With r2SCAN + T-matrix, we obtain for a Ni_Ga center in β-gallia (octahedral Ga site, charge -1, 2 unpaired electrons) (remark: not checked against measurements; the defect's scattering is probably a little low; a charged defect's resonance can depend on the cell's size; leaves out scattering by the defect's spin or reorientation) a minimum resonant phonon-scattering frequency, sharp or broad, from the phase shifts δ(ω) of 5.1 THz.